{"compound": "RbNaSiO3", "space_group": "P21", "method": "r2SCAN meta-GGA", "high-frequency dielectric constant ε_∞": 2.48, "lowest optical phonon frequency ω_opt(Γ) [1/cm]": 40, "highest Γ-point phonon frequency including LO–TO splitting [1/cm]": 1097, "mean wavenumber of the polar vibrational modes [1/cm]": 118}
{"compound": "Sn2AsSe", "space_group": "P4/mmm", "method": "GGA-PBEsol", "logarithmic average phonon frequency ω_log [meV]": 11.0, "intrinsic London penetration depth [nm]": 51, "superconducting coherence length in the clean limit [nm]": 50, "relative spread of the superconducting gap Δ_k across the Fermi surface [%]": 26, "λ⟨ω²⟩ [meV²]": 157}